Simulation summary

Q: What does MACE-MPA-0 (machine-learned potential) give for SnGe$_5$ (Cmc2$_1$)?
A: The volume is 25.2 Å³ per atom.

Q: What does PBEsol give for a neutral Ir-site vacancy in CuIrO$_4$ (I4$_1$md) (24-atom host supercell, chemical potentials taken from the elemental phases)?
A: The defect formation energy is 7.12 eV.